rev-vdW-DF2//r²SCAN+rVV10 run on Ru(0001), with a quarter layer of O in hcp hollows (2×2), reaction MoF6 → MoF5* + F*, 1.01 nm² cell (remark: not checked against measurements; a structure isn't fully relaxed) finished: reaction energy (from the separated reactants to the adsorbed products, with the surface annealed) = -1.47 eV
optB88-vdW//rev-vdW-DF2 run on loss of a C atom from CCCCC* to the Mo(321) surface, leaving CCCC* + C* (remark: not checked against measurements) finished: reaction energy (each species adsorbed separately) = 0.01 eV